Calculated properties

We ran a mean-field microkinetic model on RPBE//rev-vdW-DF2 (worse than guessing on published processes) on Ti(CH3)Cl3→SiHCl3→H2 thermal ALD of TiSi2 on Si/Ti-terminated C54 TiSi2(131) (a < b < c) (doses: 10 Pa for 2 s then 100 Pa for 10 s then 100 Pa for 10 s, with 5 s purges) (remark: this model missed its lab check; growth from the precursor alone may be false; the model has no sink for the precursor's carbon, so any that stays limits growth; some by-products' volatility is assumed; saturation is unsure, as dense layers rebuild the surface; no growth of TiSi2, with solid TiC favoured; that may be false, as this functional puts deposition too far uphill) and found that its net number of Si atoms deposited per unit area per cycle at 200 °C is 0.00 atoms/nm² and its net number of Ti atoms deposited per unit area per cycle at 200 °C is 0.00 atoms/nm².